Simulation summary

1. Mg4VO5 [R-3m]: r2SCAN shear modulus 130 GPa, Young's modulus 310 GPa
2. Hf3TaFe8 [P3m1]: r2SCAN shear modulus 96 GPa, Young's modulus 239 GPa
3. BaFe8In4V2O24 [P-3m1]: r²SCAN+U shear modulus 57 GPa, Young's modulus 154 GPa
4. NbFeSn [F-43m]: r2SCAN shear modulus 74 GPa, Young's modulus 187 GPa